DFT results

Within HISS, the (010) face of ordered In₀.₅Al₀.₅S (space group Ima2, #46) (film thickness 4.5 Å) is found to have an electron affinity of 3.19 eV.
A two-dimensional crystal of Mo₃S₅Te was studied in PBEsol (remark: doubtful), where its electron affinity equals 3.65 eV.
A two-dimensional crystal of ZrSSe (space group Pmn2₁, #31) (2 monolayers) was studied in LDA, where its electron affinity equals 5.46 eV.
The (110) surface of K2Li2SnTe4 (space group Fmm2) (8.6 Å film) was studied in r²SCAN, where its electron affinity equals 4.03 eV.
The (001) surface of K2Na2ThO4 (space group C2/m) (21.3 Å film) was studied in PBEsol, where its electron affinity equals 0.95 eV.
The (010) face of Si (space group P2₁/m, #11) (H-passivated thin film, t = 5.8 Å) was studied in N12-SX, where its electron affinity equals 2.56 eV.
The (100) face of CsK₂OsO₄ (space group I-4m2, #119) (film thickness 9.6 Å) was studied in r²SCAN, where its electron affinity equals 3.20 eV.
The (11-20) surface of Pb3Sn2S2Se3 (space group R3m) (4.2 Å film) was studied in PBEsol, where its electron affinity equals 3.34 eV.